First-principles data

## Al on Si's site with added H near the interface of nitrided SiO2 on the polar faces of 4H-SiC, 5.8 Å into the 4H-SiC from interface 1, the Si face, (0001), of 4H-SiC against nitrided SiO2
r2SCAN results
remark: one site in one model; shallow levels aren't counted
thermodynamically stable charge state with E<sub>F</sub> at the 4H-SiC valence band maximum: 0.00 e
stable charge state at the CBM of 4H-SiC: -2 e